{"formula": "Si-Si bond cleavage in SiH(SiH3)2-SiH3 (a cluster model of silicon) by HF2⁻ in aqueous solution", "case": "no further explicit waters, etchant at 1 mol/L, direct path with no adduct", "xc": "ωB97M-V/SMD//B3LYP-D4", "remark": "this method missed its lab check; with so few waters the separated reactants lie too high, so the etchant seems too reactive", "electronic energy of the pre-reaction complex with respect to the separated reactants [kJ mol⁻¹]": -16.8, "electronic energy of the first transition state relative to the separated reactants (Si-F forms and Si-Si breaks) [kJ/mol]": 43.2, "electronic energy of the intermediate (bond cleaved, new group on the center) relative to the separated reactants [kJ mol⁻¹]": 51.5, "ΔE_elec of the H-transfer transition state TS2 vs. separated reactants [kJ mol⁻¹]": 53.0, "Eel(product complex) − Eel(separated reactants) [kJ mol⁻¹]": -106.0}
{"formula": "the reaction CH3CH2I* → CH3CHI* + H* on Rh(111) precovered with 1.9 (MeCp) per nm²", "case": "1.57 nm² cell", "xc": "RPBE//rev-vdW-DF2", "remark": "not checked against measurements; an adsorbed state may be short-lived", "ΔEr (each adsorbed species calculated separately) [eV]": 1.00}
{"formula": "amorphous MgSiO3", "case": "reaction Mg-O + NH3 → Mg-NH2 + H-O of one molecule with one Mg-O bond, at one 1.91 Å bond picked for a low transition state, with the attacked Mg bonded to 5 O, and the leaving O to 1 Si and 2 Mg at angles of 88° and 170° to the bond", "xc": "r2SCAN+rVV10", "remark": "barely checked against measurements; a learned potential made the glass; other bonds change too; probably about 0.2 eV too low, to judge by coupled cluster on molecules; the search is unsure in glasses with a metal; includes the molecule's move from another atom, where it may react more easily; the attacked bond doesn't fully break", "activation energy Ea from the lowest-energy pre-reaction state at the bond [eV]": 1.20}
{"formula": "CuAu-type InGaAs2", "case": "arsenic vacancy next to gallium-site zinc (VAs–ZnGa), In and Ga in alternate (001) planes (the real alloy is mostly random), charge +2, atom: Zn with 3 As at 2.39 to 2.40 Å, part of the defect", "xc": "PBEsol ΔSCF on r2SCAN geometries", "remark": "such values missed their lab check, which had only other elements; one k-point can split like atoms by about 0.3 eV", "Zn 2p binding energy minus that of zinc substituting for gallium in charge state -1 [eV]": 1.00}
{"formula": "atomic H adsorbed on Al/Ni-terminated NiAl(110) precovered with 2.4 dmap per nm²", "case": "1.64 nm² cell, dmap: 1-dimethylamino-2-propoxide", "xc": "rev-vdW-DF2", "remark": "the layer rearranges into a lower form than its reference", "shortest H-Ni distance (adsorbate H, surface Ni) [angstrom]": 1.65}
{"formula": "amorphous SiO2 with a surface OH density of 4.1 nm⁻²", "case": "surface O atom (bonded to Si, and to Mo of the adsorbate; level with the adsorbate-free surface's top heavy atom) beside the adsorbed product of the step O-H* + O-MoCl4* → (O)2MoCl3* + HCl (earlier: MoCl5 binds at O-H and loses Cl as HCl), coverage 0.69 per nm²", "xc": "r2SCAN ΔSCF on r2SCAN+rVV10 geometries", "remark": "its lab check passed, but had no case like this; one small patch, and a learned potential made the glass; the surface is metastable, as it has a lower form; the product may have lower forms", "EB(O 1s) (adsorbate-free surface E_vac = 0, calibrated to one experimental line) [eV]": 538.74, "oxygen 1s core-electron binding energy shift (ΔCEBE) from the same level in the substrate [eV]": 0.53, "initial-state contribution to the substrate-referenced oxygen 1s binding-energy shift [eV]": 1.71, "final-state (screening) contribution to the O 1s binding energy shift from the substrate line [eV]": -1.18}
{"formula": "rhombohedral LaAlO3", "sg": "R-3c", "case": "F migration by the vacancy mechanism, path: the lowest for long-range travel, on O's site, paired with a vacancy of O, charge +1", "xc": "PBEsol", "remark": "the pair may not be bound; an unconfirmed saddle; not checked against measurements", "diffusion barrier [eV]": 2.83}
{"formula": "β-trisilicon tetranitride", "case": "antisite silicon on the nitrogen sublattice next to silicon-site magnesium (SiN–MgSi), on the N site with 3 Si neighbours at a mean 1.74 Å, net spin 0 μB at charge -1 and 1 μB at charge -2, in a metastable form at charge -1", "xc": "HISS", "remark": "from an extrapolated curve; such barriers missed their lab check, and real ones can be far lower", "electron capture barrier Eb (classical, CCD, initial charge state q = -1) [eV]": 0.07}